Relaxed structures from a DFT study of Sb on W's site at the ⟨100⟩ edge dislocation in W (Im-3m)

They can include metastable forms and reference structures, such as a clean host or a free molecule. Learned potentials proposed many of the starting structures, and made any amorphous part.

The defect in the dipole's cell (SbW587), relaxed in PBEsol with the first 382 atoms held:
588
Lattice="33.445 0 0 0.0809 31.2054 2.2307 0 0 8.9226" pbc="T T T"
W 15.821 0.064 2.232
W 12.425 0.322 2.232
W 24.232 1.835 2.231
W 20.968 1.888 2.232
W 27.504 1.912 2.231
W 30.802 2.045 2.232
W 17.658 2.068 2.232
W 0.664 2.185 2.232
W 3.999 2.333 2.232
W 14.274 2.309 2.232
W 7.396 2.539 2.232
W 10.779 2.627 2.232
W 22.636 4.068 2.231
W 25.859 4.076 2.231
W 19.402 4.161 2.232
W 29.096 4.163 2.231
W 16.137 4.323 2.232
W 32.348 4.284 2.231
W 2.171 4.414 2.232
W 12.809 4.541 2.233
W 5.481 4.56 2.232
W 8.957 4.834 2.232
W 21.084 6.326 2.231
W 24.266 6.288 2.231
W 27.449 6.329 2.231
W 17.896 6.437 2.232
W 30.641 6.422 2.231
W 0.392 6.541 2.232
W 14.69 6.59 2.232
W 3.595 6.667 2.232
W 11.393 6.681 2.233
W 6.807 6.814 2.232
W 22.718 8.534 2.231
W 25.854 8.534 2.232
W 19.59 8.608 2.232
W 28.993 8.598 2.231
W 16.487 8.743 2.232
W 32.126 8.707 2.232
W 1.792 8.837 2.232
W 13.454 8.913 2.232
W 4.85 8.987 2.232
W 7.802 9.185 2.233
W 10.563 9.183 2.232
W 21.205 10.814 2.231
W 24.3 10.77 2.231
W 27.401 10.803 2.231
W 18.135 10.932 2.232
W 30.495 10.9 2.231
W 0.12 11.032 2.232
W 15.109 11.109 2.232
W 3.159 11.185 2.232
W 12.132 11.34 2.232
W 6.156 11.366 2.233
W 9.147 11.52 2.232
W 22.769 13.034 2.231
W 25.846 13.027 2.231
W 19.71 13.134 2.232
W 28.918 13.105 2.231
W 31.969 13.237 2.232
W 16.683 13.304 2.232
W 13.679 13.516 2.232
W 21.245 15.331 2.231
W 24.306 15.262 2.231
W 27.367 15.314 2.231
W 30.408 15.446 2.232
W 18.22 15.505 2.232
W 15.21 15.702 2.232
W 22.773 17.513 2.232
W 25.827 17.508 2.231
W 28.854 17.647 2.232
W 19.751 17.691 2.232
W 16.747 17.902 2.232
W 24.283 19.686 2.232
W 27.274 19.84 2.231
W 21.297 19.866 2.232
W 18.321 20.097 2.232
W 22.867 22.024 2.232
W 25.628 22.022 2.231
W 19.975 22.294 2.232
W 16.943 22.464 2.232
W 26.622 24.393 2.232
W 22.036 24.525 2.231
W 18.74 24.617 2.232
W 24.471 26.372 2.232
W 27.949 26.646 2.232
W 20.621 26.665 2.232
W 17.293 26.883 2.232
W 22.651 28.58 2.232
W 26.033 28.667 2.232
W 19.156 28.898 2.232
W 29.43 28.874 2.232
W 15.771 29.138 2.232
W 24.314 30.817 2.231
W 21.004 30.885 2.232
W 27.634 30.936 2.232
W 17.608 31.142 2.232
W 30.98 31.095 2.232
W 14.101 0.205 4.463
W 22.601 1.844 4.462
W 25.863 1.861 4.462
W 19.317 1.969 4.462
W 29.15 1.976 4.462
W 32.454 2.115 4.462
W 15.971 2.182 4.463
W 2.324 2.257 4.463
W 5.684 2.424 4.463
W 12.457 2.529 4.462
W 9.075 2.605 4.463
W 21.022 4.102 4.462
W 24.245 4.059 4.462
W 27.475 4.113 4.462
W 17.77 4.238 4.462
W 30.719 4.221 4.462
W 0.532 4.348 4.462
W 14.488 4.428 4.463
W 3.808 4.481 4.462
W 7.179 4.674 4.463
W 10.594 4.912 4.462
W 22.674 6.297 4.462
W 25.855 6.3 4.462
W 19.489 6.374 4.462
W 29.042 6.37 4.462
W 16.29 6.512 4.463
W 32.237 6.48 4.462
W 1.988 6.603 4.462
W 5.187 6.731 4.463
W 13.061 6.655 4.463
W 8.479 6.904 4.462
W 24.284 8.525 4.462
W 21.151 8.563 4.462
W 27.423 8.559 4.462
W 30.56 8.65 4.462
W 18.032 8.67 4.462
W 0.24 8.77 4.463
W 14.951 8.826 4.463
W 3.329 8.908 4.463
W 11.968 9.009 4.462
W 6.335 9.067 4.464
W 9.197 9.36 4.463
W 22.75 10.782 4.462
W 25.85 10.777 4.462
W 28.95 10.845 4.462
W 19.666 10.865 4.462
W 16.614 11.014 4.463
W 32.033 10.962 4.462
W 1.644 11.107 4.463
W 13.614 11.212 4.463
W 4.661 11.273 4.463
W 7.637 11.475 4.463
W 10.658 11.481 4.463
W 24.307 13.019 4.462
W 21.236 13.073 4.462
W 27.384 13.057 4.462
W 18.192 13.211 4.462
W 30.446 13.166 4.462
W 0.043 13.313 4.463
W 15.179 13.408 4.463
W 12.176 13.619 4.463
W 22.773 15.28 4.462
W 25.84 15.273 4.462
W 19.729 15.409 4.462
W 28.889 15.375 4.462
W 16.715 15.603 4.463
W 24.299 17.484 4.462
W 21.254 17.587 4.462
W 27.344 17.567 4.462
W 18.251 17.799 4.463
W 22.772 19.725 4.462
W 25.793 19.731 4.462
W 28.769 19.934 4.463
W 19.815 19.994 4.463
W 16.815 20.193 4.462
W 24.233 21.846 4.462
W 27.095 22.14 4.462
W 21.462 22.197 4.463
W 18.479 22.38 4.463
W 24.951 24.303 4.463
W 28.242 24.476 4.462
W 20.368 24.551 4.462
W 17.139 24.695 4.463
W 22.834 26.295 4.463
W 26.25 26.533 4.463
W 18.942 26.778 4.462
W 24.354 28.601 4.462
W 20.972 28.678 4.463
W 27.746 28.783 4.462
W 17.459 29.025 4.463
W 22.663 30.819 4.462
W 25.969 30.86 4.463
W 19.329 31.001 4.462
W 29.31 31.017 4.463
W 15.821 0.064 6.694
W 12.425 0.322 6.694
W 24.232 1.835 6.693
W 20.968 1.888 6.693
W 27.504 1.912 6.693
W 30.802 2.045 6.693
W 17.658 2.068 6.693
W 0.664 2.185 6.693
W 3.999 2.333 6.693
W 14.274 2.309 6.694
W 7.396 2.539 6.694
W 10.779 2.627 6.694
W 22.636 4.068 6.693
W 25.859 4.076 6.693
W 19.402 4.161 6.693
W 29.096 4.163 6.693
W 16.137 4.323 6.693
W 32.348 4.284 6.693
W 2.171 4.414 6.693
W 12.809 4.541 6.694
W 5.481 4.56 6.694
W 8.957 4.834 6.694
W 21.084 6.326 6.693
W 24.266 6.288 6.693
W 27.449 6.329 6.693
W 17.896 6.437 6.693
W 30.641 6.422 6.693
W 0.392 6.541 6.693
W 14.69 6.59 6.693
W 3.595 6.667 6.693
W 11.393 6.681 6.694
W 6.807 6.814 6.693
W 22.718 8.534 6.693
W 25.854 8.534 6.693
W 19.59 8.608 6.693
W 28.993 8.598 6.693
W 16.487 8.743 6.693
W 32.126 8.707 6.693
W 1.792 8.837 6.693
W 13.454 8.913 6.693
W 4.85 8.987 6.694
W 7.802 9.185 6.694
W 10.563 9.183 6.694
W 21.205 10.814 6.693
W 24.3 10.77 6.692
W 27.401 10.803 6.693
W 18.135 10.932 6.693
W 30.495 10.9 6.693
W 0.12 11.032 6.693
W 15.109 11.109 6.693
W 3.159 11.185 6.693
W 12.132 11.34 6.693
W 6.156 11.366 6.694
W 9.147 11.52 6.694
W 22.769 13.034 6.693
W 25.846 13.027 6.693
W 19.71 13.134 6.693
W 28.918 13.105 6.693
W 31.969 13.237 6.693
W 16.683 13.304 6.693
W 13.679 13.516 6.694
W 21.245 15.331 6.693
W 24.306 15.262 6.693
W 27.367 15.314 6.692
W 30.408 15.446 6.693
W 18.22 15.505 6.693
W 15.21 15.702 6.693
W 22.773 17.513 6.693
W 25.827 17.508 6.693
W 28.854 17.647 6.693
W 19.751 17.691 6.693
W 16.747 17.902 6.693
W 24.283 19.686 6.693
W 27.274 19.84 6.693
W 21.297 19.866 6.693
W 18.321 20.097 6.693
W 22.867 22.024 6.693
W 25.628 22.022 6.692
W 19.975 22.294 6.693
W 16.943 22.464 6.693
W 26.622 24.393 6.693
W 22.036 24.525 6.692
W 18.74 24.617 6.693
W 24.471 26.372 6.693
W 27.949 26.646 6.693
W 20.621 26.665 6.693
W 17.293 26.883 6.693
W 22.651 28.58 6.693
W 26.033 28.667 6.693
W 19.156 28.898 6.693
W 29.43 28.874 6.694
W 15.771 29.138 6.694
W 24.314 30.817 6.693
W 21.004 30.885 6.693
W 27.634 30.936 6.693
W 17.608 31.142 6.693
W 30.98 31.095 6.693
W 14.101 0.205 8.925
W 22.601 1.844 8.924
W 25.863 1.861 8.924
W 19.317 1.969 8.924
W 29.15 1.976 8.924
W 32.454 2.115 8.924
W 15.971 2.182 8.924
W 2.324 2.257 8.924
W 5.684 2.424 8.925
W 12.457 2.529 8.924
W 9.075 2.605 8.925
W 21.022 4.102 8.924
W 24.245 4.059 8.924
W 27.475 4.113 8.924
W 17.77 4.238 8.924
W 30.719 4.221 8.924
W 0.532 4.348 8.924
W 14.488 4.428 8.925
W 3.808 4.481 8.924
W 7.179 4.674 8.924
W 10.594 4.912 8.924
W 22.674 6.297 8.924
W 25.855 6.3 8.924
W 19.489 6.374 8.924
W 29.042 6.37 8.923
W 16.29 6.512 8.924
W 32.237 6.48 8.924
W 1.988 6.603 8.924
W 5.187 6.731 8.925
W 13.061 6.655 8.925
W 8.479 6.904 8.924
W 24.284 8.525 8.924
W 21.151 8.563 8.924
W 27.423 8.559 8.924
W 30.56 8.65 8.924
W 18.032 8.67 8.924
W 0.24 8.77 8.924
W 14.951 8.826 8.924
W 3.329 8.908 8.924
W 11.968 9.009 8.924
W 6.335 9.067 8.925
W 9.196 9.36 8.925
W 22.75 10.782 8.924
W 25.85 10.777 8.924
W 28.95 10.845 8.924
W 19.666 10.865 8.924
W 16.614 11.014 8.925
W 32.033 10.962 8.924
W 1.644 11.107 8.925
W 13.614 11.212 8.924
W 4.661 11.273 8.925
W 7.637 11.475 8.925
W 10.658 11.481 8.925
W 24.307 13.019 8.924
W 21.236 13.073 8.924
W 27.384 13.057 8.924
W 18.192 13.211 8.924
W 30.446 13.166 8.924
W 0.043 13.313 8.925
W 15.179 13.408 8.924
W 12.176 13.619 8.925
W 22.773 15.28 8.924
W 25.84 15.273 8.924
W 19.729 15.409 8.924
W 28.889 15.375 8.924
W 16.715 15.603 8.924
W 24.299 17.484 8.923
W 21.254 17.587 8.923
W 27.344 17.567 8.923
W 18.251 17.799 8.923
W 22.772 19.725 8.923
W 25.793 19.731 8.923
W 28.769 19.934 8.923
W 19.815 19.994 8.923
W 16.815 20.193 8.923
W 24.233 21.846 8.923
W 27.095 22.14 8.923
W 21.462 22.197 8.924
W 18.479 22.38 8.923
W 24.951 24.303 8.924
W 28.242 24.476 8.923
W 20.368 24.551 8.923
W 17.139 24.695 8.923
W 22.834 26.295 8.924
W 26.25 26.533 8.923
W 18.942 26.778 8.923
W 24.354 28.601 8.923
W 20.972 28.678 8.924
W 27.746 28.783 8.923
W 17.459 29.025 8.923
W 22.663 30.819 8.923
W 25.969 30.86 8.923
W 19.329 31.001 8.923
W 29.31 31.017 8.923
W 2.448 0.114 2.232
W 5.795 0.271 2.232
W 9.116 0.391 2.233
W 1.557 13.39 2.232
W 4.576 13.558 2.233
W 7.603 13.697 2.233
W 10.658 13.691 2.232
W 33.436 15.602 2.232
W 3.021 15.76 2.235
W 6.063 15.89 2.231
W 9.126 15.944 2.235
W 12.185 15.874 2.232
W 31.871 17.813 2.232
W 1.458 17.968 2.232
W 4.509 18.09 2.227
W 13.721 18.071 2.232
W 7.586 18.169 2.228
W 10.662 18.171 2.232
W 30.269 20.022 2.232
W 33.306 20.173 2.233
W 2.928 20.302 2.227
W 15.296 20.275 2.231
W 6.027 20.394 2.228
W 9.136 20.433 2.227
W 12.227 20.392 2.233
W 28.578 22.22 2.232
W 31.634 22.37 2.233
W 1.29 22.499 2.234
W 4.404 22.606 2.186
W 13.843 22.599 2.233
W 7.607 22.674 2.187
W 10.724 22.673 2.235
W 29.833 24.541 2.232
W 33.034 24.667 2.233
W 2.78 24.788 2.227
W 15.534 24.77 2.231
W 5.982 24.885 2.23
W 9.172 24.923 2.227
W 12.348 24.882 2.233
W 31.257 26.794 2.232
W 1.079 26.926 2.233
W 14.028 27.047 2.232
W 4.331 27.054 2.228
W 7.573 27.142 2.228
W 10.796 27.141 2.233
W 32.763 29.024 2.231
W 2.626 29.163 2.234
W 5.925 29.298 2.231
W 12.463 29.32 2.232
W 9.198 29.372 2.235
W 0.78 0.039 4.464
W 4.118 0.191 4.463
W 7.461 0.348 4.463
W 10.767 0.391 4.464
W 3.068 13.474 4.463
W 6.086 13.639 4.463
W 9.131 13.721 4.463
W 31.921 15.522 4.463
W 1.504 15.679 4.463
W 4.54 15.829 4.463
W 13.702 15.795 4.463
W 7.591 15.931 4.463
W 10.66 15.921 4.463
W 30.362 17.732 4.463
W 33.387 17.892 4.463
W 2.982 18.036 4.463
W 15.238 17.996 4.462
W 6.046 18.137 4.463
W 12.193 18.132 4.463
W 9.125 18.182 4.463
W 31.783 20.1 4.463
W 1.387 20.238 4.463
W 4.453 20.313 4.463
W 13.765 20.341 4.462
W 7.605 20.383 4.463
W 10.688 20.419 4.463
W 30.102 22.299 4.462
W 33.196 22.437 4.463
W 15.396 22.537 4.463
W 2.865 22.556 4.464
W 12.272 22.643 4.463
Sb 6.006 22.658 4.463
W 9.15 22.683 4.463
W 31.439 24.605 4.463
W 1.181 24.731 4.463
W 13.942 24.834 4.462
W 4.348 24.885 4.464
W 10.767 24.915 4.463
W 7.611 24.957 4.464
W 29.621 26.726 4.463
W 32.899 26.861 4.463
W 2.706 26.991 4.463
W 15.66 26.969 4.462
W 5.955 27.106 4.463
W 12.407 27.107 4.463
W 9.187 27.152 4.463
W 31.102 28.951 4.463
W 0.969 29.098 4.463
W 4.278 29.234 4.463
W 14.115 29.239 4.463
W 7.567 29.349 4.463
W 10.833 29.369 4.463
W 32.646 31.171 4.462
W 2.45 0.112 6.694
W 5.795 0.272 6.694
W 9.115 0.389 6.694
W 1.557 13.39 6.694
W 4.576 13.558 6.693
W 7.603 13.697 6.694
W 10.658 13.691 6.694
W 33.436 15.602 6.694
W 3.021 15.76 6.692
W 6.063 15.89 6.695
W 9.125 15.944 6.692
W 12.185 15.874 6.694
W 31.871 17.813 6.693
W 1.458 17.968 6.694
W 4.509 18.091 6.699
W 13.72 18.071 6.693
W 7.585 18.169 6.699
W 10.662 18.171 6.694
W 30.27 20.022 6.693
W 33.306 20.174 6.692
W 2.927 20.302 6.699
W 15.295 20.275 6.693
W 6.027 20.394 6.698
W 9.136 20.434 6.699
W 12.227 20.392 6.693
W 28.577 22.22 6.693
W 31.634 22.37 6.693
W 1.29 22.499 6.692
W 4.404 22.606 6.74
W 13.842 22.599 6.692
W 7.606 22.674 6.74
W 10.724 22.673 6.692
W 29.833 24.541 6.694
W 33.034 24.667 6.693
W 2.78 24.788 6.7
W 15.534 24.77 6.693
W 5.981 24.884 6.697
W 9.172 24.923 6.7
W 12.349 24.882 6.693
W 31.257 26.794 6.694
W 1.079 26.925 6.694
W 14.028 27.047 6.693
W 4.331 27.054 6.698
W 7.573 27.142 6.699
W 10.796 27.141 6.694
W 32.763 29.024 6.694
W 2.626 29.163 6.692
W 5.925 29.298 6.696
W 12.463 29.32 6.694
W 9.199 29.372 6.692
W 0.78 0.039 8.923
W 4.118 0.191 8.924
W 7.461 0.347 8.925
W 10.768 0.39 8.924
W 3.068 13.475 8.924
W 6.086 13.638 8.925
W 9.13 13.723 8.925
W 31.922 15.523 8.924
W 1.506 15.681 8.924
W 4.54 15.829 8.925
W 13.701 15.797 8.924
W 7.59 15.933 8.925
W 10.657 15.925 8.924
W 30.361 17.731 8.924
W 33.385 17.893 8.924
W 2.981 18.037 8.924
W 15.239 17.995 8.924
W 12.196 18.133 8.924
W 6.045 18.158 8.925
W 9.125 18.185 8.924
W 31.783 20.1 8.924
W 1.393 20.244 8.924
W 4.474 20.35 8.924
W 13.765 20.341 8.924
W 7.582 20.418 8.924
W 10.681 20.425 8.924
W 30.1 22.299 8.924
W 33.191 22.437 8.924
W 15.398 22.537 8.924
W 2.862 22.557 8.924
W 6.007 22.647 8.925
W 12.276 22.644 8.924
W 9.152 22.683 8.924
W 31.439 24.604 8.924
W 1.19 24.727 8.925
W 4.383 24.848 8.925
W 13.942 24.834 8.924
W 7.578 24.918 8.925
W 10.758 24.911 8.925
W 29.62 26.727 8.924
W 32.896 26.859 8.924
W 2.708 26.99 8.925
W 15.661 26.969 8.924
W 5.955 27.086 8.925
W 12.41 27.105 8.924
W 9.187 27.152 8.925
W 31.103 28.951 8.924
W 0.973 29.094 8.924
W 4.28 29.234 8.924
W 14.113 29.238 8.924
W 7.567 29.349 8.924
W 10.83 29.366 8.925
W 32.646 31.171 8.924

The defect in the perfect supercell (SbW251), relaxed in PBEsol with the first 46 atoms held:
252
Lattice="22.0824 0 0 11.0412 20.0759 0 0 0 8.9226" pbc="T T T"
W 11.041 2.231 0
W 11.041 6.692 0
W 9.464 8.923 0
W 12.619 8.923 0
W 17.35 11.153 0
W 20.505 11.153 0
W 23.66 11.153 0
W 26.814 11.153 0
W 22.082 13.384 0
W 22.082 17.845 0
W 11.041 0 2.231
W 11.041 4.461 2.231
W 9.464 6.692 2.231
W 12.619 6.692 2.231
W 7.887 8.923 2.231
W 11.041 8.923 2.231
W 14.196 8.923 2.231
W 18.928 11.153 2.231
W 22.082 11.153 2.231
W 25.237 11.153 2.231
W 20.505 13.384 2.231
W 23.66 13.384 2.231
W 22.082 15.615 2.231
W 11.041 2.231 4.461
W 11.041 6.692 4.461
W 9.464 8.923 4.461
W 12.619 8.923 4.461
W 17.35 11.153 4.461
W 20.505 11.153 4.461
W 23.66 11.153 4.461
W 26.814 11.153 4.461
W 22.082 13.384 4.461
W 22.082 17.845 4.461
W 11.041 0 6.692
W 11.041 4.461 6.692
W 9.464 6.692 6.692
W 12.619 6.692 6.692
W 7.887 8.923 6.692
W 11.041 8.923 6.692
W 14.196 8.923 6.692
W 18.928 11.153 6.692
W 22.082 11.153 6.692
W 25.237 11.153 6.692
W 20.505 13.384 6.692
W 23.66 13.384 6.692
W 22.082 15.615 6.692
W 6.304 0 -0.001
W 9.463 0 0
W 12.62 0 0
W 15.778 0 0
W 18.917 0.001 0
W 4.742 2.236 0
W 7.888 2.231 0
W 14.194 2.232 -0.001
W 17.339 2.236 -0.001
W 1.61 2.277 0.001
W 3.159 4.466 0
W 6.309 4.464 0
W 9.464 4.462 0
W 12.618 4.462 0
W 15.774 4.465 0
W 18.925 4.465 0
W 22.082 4.473 0
W 4.736 6.698 0.001
W 7.89 6.694 0
W 14.194 6.694 0
W 17.347 6.698 0
W 20.504 6.694 0
W 23.66 6.694 0
W 6.309 8.922 0
W 15.774 8.922 0
W 18.927 8.924 0
W 22.082 8.923 0
W 25.238 8.924 0
W 7.886 11.152 0
W 11.041 11.153 0
W 14.196 11.152 0
W 9.464 13.382 -0.001
W 15.777 13.377 0
W 18.93 13.382 0
W 25.234 13.382 0
W 14.199 15.61 -0.001
W 17.35 15.611 0
W 20.505 15.614 0
W 23.659 15.614 0
W 12.654 17.796 0
W 15.784 17.84 -0.001
W 18.929 17.844 0
W 25.235 17.845 0
W 4.745 0 2.228
W 7.889 0 2.229
W 14.192 0 2.23
W 17.337 -0.001 2.229
W 3.163 2.235 2.236
W 6.312 2.232 2.23
W 9.464 2.231 2.231
W 12.618 2.231 2.231
W 15.77 2.232 2.229
W 18.919 2.234 2.236
W 22.082 2.238 2.232
W 4.734 4.464 2.231
W 7.888 4.463 2.23
W 14.194 4.463 2.23
W 17.348 4.463 2.23
W 20.503 4.47 2.236
W 23.663 4.472 2.236
W 6.311 6.694 2.231
W 15.772 6.694 2.231
W 18.926 6.692 2.228
W 22.082 6.694 2.232
W 25.238 6.692 2.228
W 17.35 8.925 2.231
W 20.504 8.923 2.231
W 23.66 8.923 2.231
W 26.815 8.926 2.232
W 6.309 11.15 2.231
W 9.463 11.152 2.23
W 12.619 11.153 2.23
W 15.774 11.151 2.232
W 7.885 13.383 2.228
W 11.042 13.382 2.232
W 14.197 13.384 2.228
W 17.352 13.382 2.231
W 26.813 13.382 2.231
W 9.461 15.605 2.234
W 12.621 15.605 2.235
W 15.775 15.612 2.23
W 18.929 15.613 2.23
W 25.235 15.613 2.23
W 28.389 15.612 2.23
W 11.042 17.839 2.231
W 14.204 17.842 2.235
W 17.354 17.843 2.23
W 20.505 17.845 2.231
W 23.659 17.845 2.23
W 26.811 17.843 2.229
W 29.961 17.841 2.236
W 1.61 0 2.274
W 20.472 0 2.273
W 0 0 4.461
W 3.161 0.001 4.461
W 6.307 0 4.461
W 9.464 0 4.461
W 12.618 0 4.462
W 15.775 0 4.46
W 18.921 -0.001 4.46
W 1.58 2.242 4.461
W 4.734 2.231 4.461
W 7.888 2.231 4.462
W 14.194 2.231 4.461
W 17.349 2.23 4.461
W 20.502 2.24 4.461
W 3.157 4.465 4.462
W 6.311 4.463 4.462
W 9.464 4.462 4.461
W 12.617 4.462 4.461
W 15.772 4.462 4.461
W 18.925 4.464 4.461
W 22.082 4.453 4.462
W 4.733 6.695 4.461
W 7.888 6.693 4.462
W 14.195 6.692 4.461
W 17.349 6.694 4.461
W 20.505 6.694 4.461
W 23.66 6.694 4.462
W 6.31 8.921 4.461
W 15.773 8.921 4.461
W 18.927 8.922 4.461
W 22.082 8.924 4.461
W 25.237 8.922 4.462
W 7.887 11.153 4.461
W 11.042 11.152 4.461
W 14.196 11.153 4.461
W 9.463 13.382 4.46
W 12.619 13.382 4.461
W 15.774 13.382 4.461
W 18.928 13.383 4.461
W 25.236 13.383 4.461
W 28.39 13.381 4.461
W 11.042 15.622 4.46
W 14.198 15.611 4.46
W 17.352 15.613 4.461
W 20.506 15.614 4.461
W 23.659 15.614 4.461
W 26.813 15.613 4.461
W 29.967 15.611 4.46
W 12.622 17.835 4.461
W 15.775 17.845 4.461
W 18.929 17.844 4.461
W 25.235 17.845 4.461
W 28.389 17.844 4.461
W 31.543 17.834 4.46
W 1.61 0 6.648
W 20.472 -0.001 6.647
W 4.745 0 6.692
W 7.89 0 6.692
W 14.193 0 6.694
W 17.337 -0.001 6.693
W 3.162 2.234 6.686
W 6.312 2.232 6.693
W 9.464 2.231 6.692
W 12.618 2.231 6.692
W 15.77 2.232 6.692
W 18.92 2.233 6.686
W 22.081 2.237 6.69
W 4.735 4.464 6.692
W 7.888 4.463 6.693
W 14.194 4.463 6.692
W 17.349 4.463 6.692
W 20.503 4.471 6.687
W 23.662 4.47 6.688
W 6.311 6.694 6.692
W 15.772 6.694 6.691
W 18.926 6.692 6.694
W 22.082 6.694 6.69
W 25.239 6.692 6.694
W 17.35 8.925 6.691
W 20.505 8.923 6.692
W 23.66 8.924 6.692
W 26.815 8.925 6.692
W 6.309 11.149 6.691
W 9.464 11.152 6.692
W 12.619 11.152 6.692
W 15.774 11.151 6.691
W 7.885 13.383 6.694
W 11.041 13.381 6.69
W 14.197 13.384 6.694
W 17.351 13.382 6.691
W 26.813 13.382 6.691
W 9.461 15.604 6.685
W 12.621 15.605 6.686
W 15.775 15.612 6.692
W 18.929 15.613 6.692
W 25.235 15.613 6.692
W 28.389 15.611 6.691
W 11.042 17.838 6.689
W 14.204 17.841 6.685
W 17.353 17.844 6.693
W 20.506 17.845 6.692
W 23.659 17.845 6.692
W 26.811 17.843 6.692
W 29.961 17.841 6.685
Sb 0 0 8.922
W 3.165 -0.002 8.921
W 20.47 2.28 8.922
W 12.62 13.382 8.922
W 28.388 13.378 8.921
W 11.041 15.603 8.921
W 26.814 15.611 8.922
W 29.965 15.61 8.922
W 28.381 17.839 8.922
W 31.513 17.798 8.92
